HoLaS₃ (P2₁/m, monoclinic) by r2SCAN -> electron DOS effective mass 0.49 m₀, conduction-band effective DOS at 300 K 8.7e+18 cm^-3, gap to the next-higher conduction band 0.16 eV, hole eff. mass 0.80 m₀, mdh* 0.79 m₀, effective valence band density of states (300 K) 1.8e+19 cm^-3
RbGe₂VCl₈ (P-1, triclinic) by r2SCAN+U+rVV10 -> electron DOS effective mass 5.3 m₀, conduction-band effective DOS at 300 K 3e+20 cm^-3, gap to the next-higher conduction band in the same spin channel 1.20 eV, energy offset to the CBM of the other spin channel 1.21 eV, hole eff. mass 2.8 m₀, mdh* 2.4 m₀
NbTaMgO₆ (P-31c, trigonal) by r2SCAN -> electron DOS effective mass 4.8 m₀, conduction-band effective DOS at 300 K 2.7e+20 cm^-3, gap to the next-higher conduction band 0.00 eV, hole eff. mass 2.0 m₀, mdh* 5.9 m₀, effective valence band density of states (300 K) 3.6e+20 cm^-3
CaLi₂H₄ (I4₁/amd, tetragonal) by r2SCAN -> electron DOS effective mass 0.53 m₀, conduction-band effective DOS at 300 K 9.7e+18 cm^-3, gap to the next-higher conduction band 1.66 eV, hole eff. mass 1.3 m₀, mdh* 3.4 m₀, effective valence band density of states (300 K) 1.6e+20 cm^-3
MgNiCl4 (Imma) by r2SCAN+U -> electron DOS effective mass 8.8 m₀, conduction-band effective DOS at 300 K 6.6e+20 cm^-3, gap to the next-higher conduction band in the same spin channel 0.00 eV, hole eff. mass 1.9 m₀, mdh* 6.1 m₀, effective valence band density of states (300 K) 3.8e+20 cm^-3
CoMg₂F₆ (R3, rhombohedral) by r2SCAN+U -> electron DOS effective mass 39 m₀, conduction-band effective DOS at 300 K 6.1e+21 cm^-3, gap to the next-higher conduction band in the same spin channel 1.01 eV, energy offset to the CBM of the other spin channel 0.94 eV, mdh* 33 m₀, effective valence band density of states (300 K) 4.7e+21 cm^-3
Rb3CmO4 (P2/c) by r2SCAN -> electron DOS effective mass 2.3 m₀, conduction-band effective DOS at 300 K 8.9e+19 cm^-3, gap to the next-higher conduction band in the same spin channel 0.04 eV, energy offset to the CBM of the other spin channel 1.98 eV, hole eff. mass 2.6 m₀, mdh* 2.9 m₀
Ga₂NaCsCl₈ (R-3, rhombohedral) by r2SCAN+rVV10 -> electron DOS effective mass 0.59 m₀, conduction-band effective DOS at 300 K 1.1e+19 cm^-3, gap to the next-higher conduction band 0.60 eV, hole eff. mass 13 m₀, mdh* 16 m₀, effective valence band density of states (300 K) 1.6e+21 cm^-3
PaEr₂K₂S₆ (C2/m, monoclinic) by r2SCAN+rVV10 -> electron DOS effective mass 1.7 m₀, conduction-band effective DOS at 300 K 5.5e+19 cm^-3, gap to the next-higher conduction band in the same spin channel 0.06 eV, energy offset to the CBM of the other spin channel 0.11 eV, mdh* 11 m₀, effective valence band density of states (300 K) 9.5e+20 cm^-3
VUCeO₆ (P-31c, trigonal) by r2SCAN+U -> electron DOS effective mass 10 m₀, conduction-band effective DOS at 300 K 8.1e+20 cm^-3, gap to the next-higher conduction band in the same spin channel 0.00 eV, energy offset to the CBM of the other spin channel 0.16 eV, mdh* 31 m₀, effective valence band density of states (300 K) 4.4e+21 cm^-3
LiBaScBr6 (P-31c) by r2SCAN+rVV10 -> electron DOS effective mass 18 m₀, conduction-band effective DOS at 300 K 2e+21 cm^-3, gap to the next-higher conduction band 0.00 eV, hole eff. mass 5.1 m₀, mdh* 13 m₀, effective valence band density of states (300 K) 1.2e+21 cm^-3
K₃H₂At₃ (P-1, triclinic) by r2SCAN+rVV10 -> electron DOS effective mass 0.47 m₀, conduction-band effective DOS at 300 K 8e+18 cm^-3, gap to the next-higher conduction band 0.88 eV, hole eff. mass 2.1 m₀, mdh* 2.8 m₀, effective valence band density of states (300 K) 1.2e+20 cm^-3